Simulation summary

palladium(II) fluoride (PdF2) [P4_2/mnm, #136] (constrained to the NiF2 lattice) was studied in SevenNet-0 (machine-learned potential) (remark: without LO-TO splitting), where its top optical phonon equals 641 cm⁻¹.
Sb4Ta2O11 [P-1] was studied in SevenNet-0 (machine-learned potential) (remark: without LO-TO splitting), where its top optical phonon equals 864 cm⁻¹.
BaZnPbGa2 [Imm2, #44] was studied in PBEsol (remark: without LO-TO splitting), where its top optical phonon equals 197 cm⁻¹.
LiICl2 [P6_3/mmc, #194] was studied in SOGGA11 (remark: without LO-TO splitting), where its top optical phonon equals 545 cm⁻¹.
Within PET-OMat-S (machine-learned potential), RbCrTeO6 [P312, #149] (remark: without LO-TO splitting) is found to have a top optical phonon of 656 cm⁻¹.
C6H6N2O2 [Pna2_1, #33] (under 2 GPa pressure) was studied in r2SCAN+D3(BJ) (remark: without LO-TO splitting), where its top optical phonon equals 3475 cm⁻¹.
C10H14O4Pt [P-1] (at 4 GPa) was studied in r2SCAN+D3(BJ) (remark: without LO-TO splitting), where its top optical phonon equals 3238 cm⁻¹.
CuCdGe2As4 [I-4, #82] was studied in MACE-MPA-0 (machine-learned potential) (remark: without LO-TO splitting), where its top optical phonon equals 236 cm⁻¹.
Within r2SCAN, CaCdPH [R-3m] (remark: without LO-TO splitting) is found to have a top optical phonon of 1190 cm⁻¹.
Within vdW-DF2, LiSr2AgO4 [P4/mmm, #123] (remark: without LO-TO splitting) is found to have a top optical phonon of 513 cm⁻¹.
W3Ti2Si2C7 [R3m, #160] was studied in PET-OMat-S (machine-learned potential) (remark: without LO-TO splitting), where its top optical phonon equals 751 cm⁻¹.
Within SevenNet-0 (machine-learned potential), strontium aluminum niobate (Sr2AlNbO6) [C2/m, #12] (remark: without LO-TO splitting) is found to have a top optical phonon of 816 cm⁻¹.
Mn3CoMoGe3 [P6_322, #182] was studied in MACE-MPA-0 (machine-learned potential) (remark: without LO-TO splitting), where its top optical phonon equals 280 cm⁻¹.
Fe4MnPdPt4Ni2 [P4mm] was studied in PET-OMat-S (machine-learned potential) (remark: without LO-TO splitting), where its top optical phonon equals 255 cm⁻¹.
Within PET-OMat-S (machine-learned potential), HfFeCoIn [F-43m, #216] (constrained to the TiFeCoIn lattice) (remark: without LO-TO splitting) is found to have a top optical phonon of 254 cm⁻¹.
LaAg4In [Cmmm] was studied in PET-OMat-S (machine-learned potential) (remark: without LO-TO splitting), where its top optical phonon equals 185 cm⁻¹.